{"formula": "non-crystalline InGaZnO₄ formed by cooling at 270 kelvin per picosecond", "case": "In atom (with a share of the trapped electrons; neighbours O at 2.02, 2.09 and 2.29 Å; nearest metal Zn at 2.68 Å; 1.43 Å from the defect) at an O vacancy (charge 0; the missing O was bonded to 1 In and 3 Zn; nearest metals In at 1.4 Å, Zn at 1.7 Å, Zn at 2.1 Å, Zn at 2.4 Å and Ga at 3.7 Å)", "xc": "DFT (r2SCAN)", "remark": "such values missed their lab check, which had only other elements; a learned potential made the glass", "¹¹⁵In NMR quadrupolar coupling parameter C_Q [MHz]": -348, "asymmetry η_Q of the quadrupole coupling tensor": 0.57}
{"formula": "amorphous InGaZnO_x (In/Ga/Zn molar ratio 5/1/3)", "case": "In atom (bonded to 4 O and 1 H; to 5 O without the defect; 1.96 Å from the defect) at an O vacancy holding two H (charge +2; as one H on metal and a hydroxyl; the missing O was bonded to 3 In and 1 Zn; nearest metals In at 2.1 Å, In at 2.1 Å, In at 2.6 Å, Zn at 2.7 Å and In at 3.6 Å)", "xc": "HSE06 on r2SCAN geometries", "remark": "such values missed their lab check, which had only other elements; a learned potential made the glass; includes a lasting rearrangement of the glass", "¹¹⁵In NMR quadrupolar coupling parameter C_Q [MHz]": -438}
{"formula": "amorphous In-Zn oxide (In:Zn = 5:1)", "case": "In atom (bonded to 5 O at 2.07 to 2.27 Å) (the lower in coupling of 2 such), defect-free, quenched sample 2", "xc": "HSE06 on r2SCAN geometries", "remark": "such values missed their lab check, which had only other elements; a learned potential made the glass", "¹¹⁵In NMR quadrupolar coupling parameter C_Q [MHz]": -118}
{"formula": "amorphous In-Ga-Zn oxide (In:Ga:Zn = 3:1:2)", "case": "In atom (bonded to 6 O; to 5 O without the defect; 2.64 Å from the defect) at interstitial H (charge +1; as a hydroxyl; nearest metals In at 2.6 Å, In at 2.6 Å, In at 2.7 Å, Ga at 2.8 Å and Ga at 2.9 Å)", "xc": "HSE06 on r2SCAN geometries", "remark": "such values missed their lab check, which had only other elements; a learned potential made the glass", "¹¹⁵In NMR quadrupolar coupling parameter C_Q [MHz]": 171}
{"formula": "amorphous InGaZnO_x (In/Ga/Zn molar ratio 2/1/1)", "case": "In atom (bonded to 6 O; 3.76 Å from the defect) at an O vacancy (charge +2; the missing O was bonded to 1 In, 1 Ga and 1 Zn; nearest metals Ga at 2.1 Å, Zn at 2.1 Å, In at 2.3 Å, In at 3.7 Å and In at 3.8 Å)", "xc": "LAK on r2SCAN geometries", "remark": "such values missed their lab check, which had only other elements; a learned potential made the glass; the sign means little, as η is near 1", "¹¹⁵In NMR quadrupolar coupling parameter C_Q [MHz]": 86}
{"formula": "amorphous InGaZnO_x (In/Ga/Zn molar ratio 4/2/3)", "case": "In atom (bonded to 6 O; 2.51 Å from the defect) at interstitial H (charge -1; as a hydroxyl; nearest metals In at 2.3 Å, In at 2.5 Å, Zn at 2.5 Å, In at 2.6 Å and In at 2.8 Å)", "xc": "DFT (r2SCAN)", "remark": "such values missed their lab check, which had only other elements; a learned potential made the glass; metals trap two of the electrons, and in HSE06 such forms are almost never as stable as charge +1; the sign means little, as η is near 1", "¹¹⁵In NMR quadrupolar coupling parameter C_Q [MHz]": 280, "asymmetry η_Q of the quadrupole coupling tensor": 0.98}
{"formula": "amorphous In₂O₃", "case": "In atom (bonded to 6 O and 1 H; to 6 O without the defect; 2.03 Å from the defect) at interstitial H (charge -1; as H on metal; nearest metals In at 1.9 Å, In at 2.0 Å, In at 2.9 Å, In at 3.0 Å and In at 3.2 Å)", "xc": "LAK on r2SCAN geometries", "remark": "such values missed their lab check, which had only other elements; a learned potential made the glass; usually not the lowest form at this charge; the sign means little, as η is near 1", "¹¹⁵In NMR quadrupolar coupling parameter C_Q [MHz]": -107}
{"formula": "amorphous InGaZnO_x (In/Ga/Zn molar ratio 5/1/6)", "case": "In atom (bonded to 5 O; 3.79 Å from the defect) at interstitial H (charge +1; as a hydroxyl; nearest metals Zn at 2.6 Å, Ga at 2.7 Å, Zn at 2.8 Å, Zn at 2.8 Å and In at 2.9 Å)", "xc": "DFT (r2SCAN)", "remark": "such values missed their lab check, which had only other elements; a learned potential made the glass", "¹¹⁵In NMR quadrupolar coupling parameter C_Q [MHz]": 111, "asymmetry η_Q of the quadrupole coupling tensor": 0.86}
{"formula": "amorphous InGaZnO_x (In/Ga/Zn molar ratio 10/1/1)", "case": "In atom (bonded to 5 O at 2.06 to 2.21 Å) (the 3rd highest in coupling of 3 such), defect-free, quenched sample 1", "xc": "LAK on r2SCAN geometries", "remark": "such values missed their lab check, which had only other elements; a learned potential made the glass", "¹¹⁵In NMR quadrupolar coupling parameter C_Q [MHz]": -278}
{"formula": "amorphous InGaZnO_x (In/Ga/Zn molar ratio 2/2/1)", "case": "In atom (bonded to 5 O; to 4 O without the defect; 3.43 Å from the defect) at interstitial H (charge +1; as a hydroxyl; nearest metals Zn at 2.4 Å, Zn at 2.4 Å, In at 2.7 Å, In at 3.4 Å and Ga at 3.5 Å)", "xc": "LAK on r2SCAN geometries", "remark": "such values missed their lab check, which had only other elements; a learned potential made the glass; the sign means little, as η is near 1", "¹¹⁵In NMR quadrupolar coupling parameter C_Q [MHz]": -337}
{"formula": "amorphous In-Ga mixed oxide with a molar In-to-Ga ratio of 3:1", "case": "In atom (bonded to 4 O; to 6 O without the defect; 2.39 Å from the defect) at an O vacancy (charge +2; the missing O was bonded to 3 In and 1 Ga; nearest metals In at 2.4 Å, In at 2.4 Å, In at 2.7 Å, Ga at 3.0 Å and Ga at 3.5 Å)", "xc": "DFT (r2SCAN)", "remark": "such values missed their lab check, which had only other elements; a learned potential made the glass; includes a lasting rearrangement of the glass; the sign means little, as η is near 1", "¹¹⁵In NMR quadrupolar coupling parameter C_Q [MHz]": -321, "asymmetry η_Q of the quadrupole coupling tensor": 0.99}
{"formula": "amorphous In-Zn mixed oxide with a molar In-to-Zn ratio of 1:1", "case": "In atom (bonded to 5 O and 1 H; to 6 O without the defect; 1.98 Å from the defect) at an O vacancy holding one H (charge +1; as H on metal; the missing O was bonded to 4 In; nearest metals In at 2.1 Å, In at 2.1 Å, In at 2.4 Å, In at 2.5 Å and In at 3.6 Å)", "xc": "DFT (r2SCAN)", "remark": "such values missed their lab check, which had only other elements; a learned potential made the glass", "¹¹⁵In NMR quadrupolar coupling parameter C_Q [MHz]": 86, "asymmetry η_Q of the quadrupole coupling tensor": 0.79}